Calculated properties

According to r²SCAN, YPt2B (P6222) has a root-mean-square displacement of Y along one axis at 0 K of 0.037 Å, a root-mean-square displacement of Pt along one axis at 0 K of 0.031 Å and a root-mean-square displacement of B along one axis at 0 K of 0.058 Å. According to r²SCAN, Pd2Sc2O7 (Fd-3m) has a root-mean-square displacement of Pd along one axis at 0 K of 0.027 Å, a root-mean-square displacement of Sc along one axis at 0 K of 0.044 Å and a root-mean-square displacement of O along one axis at 0 K of 0.051 Å. According to r²SCAN, Ca7H12Cl2 (P-6) has a root-mean-square displacement of Ca along one axis at 0 K of 0.050 Å, a root-mean-square displacement of H along one axis at 0 K of 0.141 Å and a root-mean-square displacement of Cl along one axis at 0 K of 0.055 Å. At the r²SCAN level, SrAgScSe3 (P21/m) shows a root-mean-square displacement of Ag along one axis at 0 K of 0.048 Å, a root-mean-square displacement of Sr along one axis at 0 K of 0.047 Å, a root-mean-square displacement of Sc along one axis at 0 K of 0.049 Å and a root-mean-square displacement of Se along one axis at 0 K of 0.044 Å. According to r²SCAN, Na8Cu5O10 (Cm) has a root-mean-square displacement of Na along one axis at 0 K of 0.068 Å, a root-mean-square displacement of Cu along one axis at 0 K of 0.041 Å and a root-mean-square displacement of O along one axis at 0 K of 0.061 Å. According to r²SCAN, SrS3 (P-42_1m) has a root-mean-square displacement of Sr along one axis at 0 K of 0.049 Å and a root-mean-square displacement of S along one axis at 0 K of 0.056 Å. According to r²SCAN, Gd3Al5O12 garnet has a root-mean-square displacement of Gd along one axis at 0 K of 0.030 Å, a root-mean-square displacement of Al along one axis at 0 K of 0.042 Å and a root-mean-square displacement of O along one axis at 0 K of 0.051 Å. According to r2SCAN+U, Sr6Mn5O15 (R32) has a root-mean-square displacement of Sr along one axis at 0 K of 0.041 Å, a root-mean-square displacement of Mn along one axis at 0 K of 0.037 Å and a root-mean-square displacement of O along one axis at 0 K of 0.059 Å.